Computed values

According to r2SCAN+rVV10, Si(110) (Fd-3m) on an YFeO3(100) (Pnma) substrate has a W_sep of 2.69 J m-2, a shortest interatomic distance across the interface of 1.69 Å and a potential step due to the interface dipole of 0.957 eV.
At the r2SCAN+rVV10 level, TiAl(101) (P4/mmm) on a SrCaSi(001) (Pnma) substrate (remark: this method failed a lab check: work of separation) shows a W_sep of 1.68 J m-2.